Q: What does r2SCAN+rVV10 give for PuNiBaSe3 (#63)?
A: The band centre from the Fermi level (filled shells, Pu 5f) is -1.30 eV, the electrons per atom (filled shells, Se 4p) is 4.7 and the band centre from the Fermi level (filled shells, Se 4p) is -3.47 eV.

Task: estimate the r²SCAN result for Hf7CeO16 (#2).
Answer: distance to the next valence band 0.03 eV

Task: estimate the r2SCAN+U+rVV10 result for Fr3MnO4 (Imm2).
Answer: largest spin moment within a sphere 1.56 μB

Task: estimate the r²SCAN result for Bi2(SO4)3 (R-3c).
Answer: electron density of states mass 0.70 m_e, effective density of conduction states at 300 K 1.5e+19 per cm³, distance to the next conduction band 0.35 eV, hole mass 1.6 m_e, hole density of states mass 1.6 m_e and effective density of valence states at 300 K 5e+19 per cm³

Q: What does r²SCAN give for Ga9Pd2Ca3 (#71)?
A: The width of hyperbolic range is 0.00 eV and the mean interband ε2 from 800 to 2500 nm is 33.

Task: estimate the r2SCAN+U result for Ni2UO10P2 (#12).
Answer: nearest neighbours (P–O) 1.53 Å, nearest neighbours (U–O) 1.89 Å and nearest neighbours (Ni–O) 2.03 Å

Q: What does r²SCAN give for La2IrAl3 (P63/mmc)?
A: The mean interband ε2 from 800 to 2500 nm is 26.

Q: What does r²SCAN give for VRhPd (Cmcm)?
A: The largest spin moment within a sphere is 0.82 μB.

Q: What does r²SCAN give for ScYLa2P4 (#10)?
A: The states at the Fermi level per eV per atom of its element (La 5d) is 0.068, the states at the Fermi level per eV per atom of its element (La 4f) is 0.018, the states at the Fermi level per eV per atom of its element (Y 4d) is 0.053, the states at the Fermi level per eV per atom of its element (Sc 3d) is 0.052 and the states at the Fermi level per eV per atom of its element (P 3p) is 0.063.

Q: What does HSE give for Ac2NiNpO8 (P-1)?
A: The calculated band gap is 2.46 eV.

Q: What does r²SCAN give for Ta4BS5 (C2/m)?
A: The volume is 17.6 Å³/atom.

Task: estimate the r²SCAN result for CoMgLa4 (#216).
Answer: elastic constant (C11) 48.7 GPa, elastic constant (C12) 35.5 GPa and elastic constant (C44) 16.4 GPa